| compound | method | remark | 0 K thermochemical limit for the reaction [eV] |
|---|---|---|---|
| gas-phase ion-pair formation e⁻ + Si(allyl)Cl3 → Si(allyl)Cl2⁺ + Cl⁻ + e⁻ | ωB97M-V//ωB97X-D3(BJ) | not checked against measurements | 8.13 |